First-principles data

Cd4BeTe5 (I-4) was studied in full matrix elements in PBEsol, on HSE06's bands, where its hole mobility calculated with full matrix elements equals 110 cm²/Vs. ordered In0.5Ga0.5AlO3 (C2/c) was studied in full matrix elements in PBEsol, on HSE06's bands (remark: not converged), where its hole mobility calculated with full matrix elements equals 3 cm²/Vs. Within full matrix elements in PBEsol, on HSE06's bands, AgZn2InTe4 (I-42m) is found to have a hole mobility calculated with full matrix elements of 210 cm²/Vs. Within full matrix elements in PBEsol, on HSE06's bands, ordered Cd0.5Zn0.5Te (I-42d) is found to have a hole mobility calculated with full matrix elements of 120 cm²/Vs.